DFT results

| crystal | system | method | remark | common logarithm of the reaction rate constant over the barrier (s⁻¹) at T = 100 °C | common logarithm of the reaction rate constant over the barrier (s⁻¹) at T = 200 °C | common logarithm of the reaction rate constant over the barrier (s⁻¹) at T = 300 °C | common logarithm of the reaction rate constant over the barrier (s⁻¹) at T = 400 °C |
|---|---|---|---|---|---|---|---|
| a-SiO₂ surface, OH coverage 4.1 nm⁻² | reaction O-H* + (O)2TaCl3* → (O)3TaCl2* + HCl (later ligand exchange; following O-H* + TaCl5 → O-TaCl4* + HCl and then O-H* + O-TaCl4* → (O)2TaCl3* + HCl; the grafted Ta is bonded to two O of the surface), A = 1.45 nm² per surface cell | transition-state theory on r²SCAN+rVV10 | this method missed its lab check on barriers; may be largely strain; one patch of a glass that a learned potential made | -1.5 | 1.4 | 3.3 | 4.6 |